Computed values

At the HSE06 hybrid DFT level, the Ge-vacancy pair (GeAl–VO) in sapphire (Al$_{2}$O$_{3}$) (total spin moment of 0 μB in the +1 charge state and 1 μB in the 0 charge state) (remark: such values missed their lab check) shows a luminescence band width at 0 K for capture of an electron by the defect with charge +1 of 0.75 eV and a FWHM at 0 K of the luminescence from hole capture by a centre of charge 0 of 0.72 eV. According to transition-state theory on rev-vdW-DF2, a single Pd atom adsorbed on the bare (001) surface of W$_{2}$N in the tetragonal β-Mo$_{2}$N structure (remark: the same calculation in r2SCAN+rVV10 missed its lab check on barriers; the surface is metastable, as it has a lower form) has a rate constant k$_{hop}$(25 °C) per path, second easiest direction of 2.8e-12 s⁻¹, a rate constant k$_{hop}$(100 °C) per path, second easiest direction of 2.1e-07 s⁻¹, a rate constant k$_{hop}$(250 °C) per path, second easiest direction of 0.076 s⁻¹ and a rate constant k$_{hop}$(400 °C) per path, second easiest direction of 91 s⁻¹.